| compound | symmetry | case | theory | strain-induced change in total energy [meV/atom] | uniaxial stress (tension positive) [GPa] |
|---|---|---|---|---|---|
| Cd2Zn2S3Se | R3m | +3% uniaxial strain along [0001] | Stillinger-Weber (force field) | 6.026 | 2.714 |
| Na2CuP | Cmcm | +2.4% uniaxial strain along [100], other dimensions held | PET-MAD-S 1.6 (machine-learned potential) | 2.649 | 1.747 |